First-principles data

According to HSE, CsNbWO6 (space group Imma, orthorhombic) has a magnetic moment per atom of 0.00 μB per atom.

At the r²SCAN level, MgPdGeO4 (space group Imma) shows a magnetic moment per atom of 0.00 μB per atom.

At the r2SCAN+rVV10 level, LiSc2AuSn2 (space group P-4m2, tetragonal) shows a magnetic moment per atom of 0.00 μB per atom.

According to r²SCAN, LaAgO2 (space group P2_1/c, monoclinic) has a magnetic moment per atom of 0.00 μB per atom.